DFT results

Crystal  Case  Method  Remark  Result
Ru(0001) fully covered with fcc-site H  C atom (in a molecule with no bond to the surface; bonded to H, O and 2 C) of intact adsorbed AlMe2(OiPr), at a coverage of 0.99/nm²  r2SCAN+rVV10  at best metastable, as a reacted form is lower  C–H bond length 1.12 Å; C–O bond length 1.39 Å; carbon–carbon bond length 1.52 Å; height z (z = 0 at the top heavy atom of the adsorbate-free surface) 3.5 Å
amorphous Si3N4 bearing 4.3 NH2 groups and 4.3 NH groups per square nanometer  C atom (in a molecule with no bond to the surface; bonded to H and 2 C) of intact adsorbed hexafluoroacetylacetone (enol), at a coverage of 0.86/nm²  r2SCAN+rVV10  one small patch, and a learned potential made the glass; the surface is metastable, as it has a lower form; at best metastable, as a reacted form is lower  C–H bond length 1.08 Å; C-C bond length (min) 1.36 Å; length of the longest carbon–carbon bond 1.43 Å; height z (z = 0 at the top heavy atom of the adsorbate-free surface) 1.0 Å
amorphous InGaZnO4 with 6.9 OH per nm²  C atom (bonded to 3 H and N; one of 2 alike) of intact adsorbed (3-dimethylaminopropyl)dimethylindium, coverage 0.86 per nm²  r2SCAN+rVV10  one small patch, and a learned potential made the glass; the surface is metastable, as it has a lower form; partly dissociated, with a bond stretched by over 18%; a bond of the surface opens  C–H bond length 1.09 Å; C–N bond length 1.48 Å; height z (z = 0 at the top heavy atom of the adsorbate-free surface) 0.7 Å
hydroxylated monoclinic HfO2 (001) facet with 7.6 μ-OH groups per nm²  C atom (bonded to 3 H and C) of intact adsorbed EtSH, at a coverage of 0.95/nm²  r2SCAN+rVV10  -  C–H bond length 1.09 Å; carbon–carbon bond length 1.52 Å; height z (z = 0 at the top heavy atom of the adsorbate-free surface) 2.5 Å
bare cubic TaN(100), distorted  C atom (bonded to 3 H and Si; one of 3 alike) of intact adsorbed SiMe3(OMe), coverage 0.65 per nm²  r2SCAN+rVV10  the thin slab distorts; the surface is metastable, as it has a lower form; at best metastable, as a reacted form is lower  C–H bond length 1.09 Å; C–Si bond length 1.87 Å; height z (z = 0 at the top heavy atom of the adsorbate-free surface) 4.3 Å
pristine copper (111) substrate  C atom (bonded to H and 2 C; one of 2 alike) of intact adsorbed InCp, at a coverage of 1.14/nm²  r2SCAN+rVV10  -  C–H bond length 1.08 Å; carbon–carbon bond length 1.41 Å; height z (z = 0 at the top heavy atom of the adsorbate-free surface) 3.8 Å
hydroxylated monoclinic ZrO2 (-111) facet with 4.5 μ-OH groups per nm²  C atom (bonded to 2 H, N and C; one of 4 alike) of intact adsorbed Hf(NEtMe)4, at a coverage of 0.75/nm²  r2SCAN+rVV10  at best metastable, as a reacted form is lower; a bond of the surface opens  C–H bond length 1.09 Å; C–N bond length 1.49 Å; carbon–carbon bond length 1.53 Å; height z (z = 0 at the top heavy atom of the adsorbate-free surface) 2.1 Å
NH/TiN(111) (1 ML, bulk-continuation N sites)  C atom (in C9H21O3Ti; bonded to H, O and 2 C; one of 3 alike) of the adsorbed product of the step N-H* + Ti(OiPr)4 → N-Ti(OiPr)3* + iPrOH, at a coverage of 1.08/nm²  r2SCAN+rVV10  an idealized termination; the product may have lower forms  C–H bond length 1.10 Å; C–O bond length 1.41 Å; carbon–carbon bond length 1.52 Å; height z (z = 0 at the top heavy atom of the adsorbate-free surface) 3.6 Å
hydroxylated α-Al2O3(0001) (15.3 bridging OH/nm²)  C atom (in a molecule with no bond to the surface; bonded to H, C and 2 Co) of intact adsorbed dicobalt hexacarbonyl tert-butylacetylene, at a coverage of 0.73/nm²  r2SCAN+rVV10  -  C–H bond length 1.09 Å; carbon–carbon bond length 1.34 Å; C–Co bond length 1.95 Å; height z (z = 0 at the top heavy atom of the adsorbate-free surface) 2.7 Å
pristine tantalum (110) substrate  C atom (bonded to 3 H and Si; one of 3 alike) of intact adsorbed SiMe3(NMe2), at a coverage of 0.81/nm²  r2SCAN+rVV10  -  C–H bond length 1.09 Å; C–Si bond length 1.87 Å; height z (z = 0 at the top heavy atom of the adsorbate-free surface) 5.4 Å
pristine molybdenum (110) substrate  C atom (bonded to H, 2 C and Hf, and to Mo of the surface) of intact adsorbed Hf(MeCp)2Me(OMe), at a coverage of 0.65/nm²  r2SCAN+rVV10  partly dissociated, with a bond stretched by over 18%; at best metastable, as a reacted form is lower  C–H bond length 1.14 Å; carbon–carbon bond length 1.43 Å; C–Hf bond length 2.49 Å; C(adsorbate)-Mo(surface) bond distance 2.52 Å; height z (z = 0 at the top heavy atom of the adsorbate-free surface) 2.6 Å
unpassivated diamond (100) 2×1 with symmetric dimers  C atom (in C2H5S; bonded to 2 H, C and S) of reacted EtSH (split into C2H5S (on C) and H (on C)), at a coverage of 0.99/nm²  r2SCAN+rVV10  other products may be lower  C–H bond length 1.09 Å; carbon–carbon bond length 1.52 Å; C–S bond length 1.81 Å; height z (z = 0 at the top heavy atom of the adsorbate-free surface) 2.4 Å
Ir(111) slab with a p(2×2) array of O adatoms in threefold fcc positions (¼ monolayer)  C atom (bonded to H and C, and to 2 Ir of the surface) of intact adsorbed C2H2, at a coverage of 0.98/nm²  r2SCAN+rVV10  a bond of the surface opens  C–H bond length 1.09 Å; carbon–carbon bond length 1.42 Å; shortest C–Ir_surf bond distance 2.11 Å; maximum bond length r_max(C–Ir_surf) 2.13 Å; height z (z = 0 at the top heavy atom of the adsorbate-free surface) 0.5 Å
SiO2(101) (α-cristobalite, 4.9 F nm⁻²)  C atom (bonded to 3 H and C; one of 2 alike) of intact adsorbed AlMe2(OiPr), at a coverage of 0.61/nm²  r2SCAN+rVV10  -  C–H bond length 1.09 Å; carbon–carbon bond length 1.51 Å; height z (z = 0 at the top heavy atom of the adsorbate-free surface) 1.7 Å
pristine rhodium (111) substrate  C atom (bonded to H, 2 C and Ru; C-C 1.49 to 1.50 Å, C-Ru 2.16 Å) of intact adsorbed RuCp2, at a coverage of 1.01/nm²  r2SCAN+rVV10  partly dissociated, with a bond stretched by over 18%; at best metastable, as a reacted form is lower  C–H bond length 1.10 Å; height z (z = 0 at the top heavy atom of the adsorbate-free surface) 2.7 Å
zinc-blende ZnS(110), with one H2S for each top Zn, a third of them split into SH and H  C atom (in C6H7N; bonded to H and 2 C; one of 5 alike) of reacted aniline (bonded to the surface, from which H2S came loose), coverage 0.82 per nm²  r2SCAN+rVV10  the surface is metastable, as it has a lower form; other products may be lower  C–H bond length 1.08 Å; carbon–carbon bond length 1.39 Å; height z (z = 0 at the top heavy atom of the adsorbate-free surface) 1.7 Å
clean β-Ga2O3(010) surface  C atom (bonded to 3 H and O) of intact adsorbed MeOH, at a coverage of 0.73/nm²  r2SCAN+rVV10  the surface is metastable, as it has a lower form  C–H bond length 1.09 Å; C–O bond length 1.44 Å; height z (z = 0 at the top heavy atom of the adsorbate-free surface) 2.5 Å
ZnO(0001) (wurtzite, hydroxylated, 5.6 bridging OH/nm²)  C atom (bonded to 2 H, C and Zn) of intact adsorbed ZnEt2, at a coverage of 0.92/nm²  r2SCAN+rVV10  the slab has an unscreened polarization field; at best metastable, as a reacted form is lower; a bond of the surface opens  C–H bond length 1.10 Å; carbon–carbon bond length 1.54 Å; C–Zn bond length 2.02 Å; height z (z = 0 at the top heavy atom of the adsorbate-free surface) 1.0 Å
clean (100) surface of MgO  C atom (bonded to 3 H and C; one of 4 alike) of intact adsorbed Hf(NEtMe)4, at a coverage of 0.71/nm²  r2SCAN+rVV10  -  C–H bond length 1.09 Å; carbon–carbon bond length 1.53 Å; height z (z = 0 at the top heavy atom of the adsorbate-free surface) 3.2 Å
bare C54-TiSi2(001)  C atom (bonded to 3 H and F) of intact adsorbed CH3F, coverage 0.64 per nm²  r2SCAN+rVV10  the thin slab distorts; the surface is metastable, as it has a lower form  C–H bond length 1.09 Å; C–F bond length 1.43 Å; height z (z = 0 at the top heavy atom of the adsorbate-free surface) 3.2 Å
clean (10-10) surface of AlN  C atom (in C4H10AlO; bonded to H, O and 2 C) of reacted AlMe2(OiPr) (split into C4H10AlO (on Al and N) and CH3 (on Al)), at a coverage of 0.59/nm²  r2SCAN+rVV10  other products may be lower  C–H bond length 1.09 Å; C–O bond length 1.47 Å; C-C bond length (min) 1.51 Å; length of the longest carbon–carbon bond 1.52 Å; height z (z = 0 at the top heavy atom of the adsorbate-free surface) 2.9 Å
OH/H-terminated Si(100)-(2×1) (one of each per dimer, all OH on the same side of the dimer row)  C atom (in a molecule with no bond to the surface; bonded to 3 H and S) of intact adsorbed MeSO3H, at a coverage of 0.85/nm²  r2SCAN+rVV10  the surface is metastable, as it has a lower form; at best metastable, as a reacted form is lower  C–H bond length 1.09 Å; C–S bond length 1.76 Å; height z (z = 0 at the top heavy atom of the adsorbate-free surface) 3.0 Å